tetragonal GaNb4Sb2 in I4/mcm, no. 140, (101) facet, 6.7 Å thick layer
functional: HISS
computed band gap Eg: 0.0 eV

MgTi2Rh3 in P4/mmm, Ni substituting for Rh (next to 4 Mg, 6 Rh and 4 Ti), 1 in 12
functional: r²SCAN+SOC
density of states within about 0.4 eV of the Fermi energy: 0.778 states/eV per atom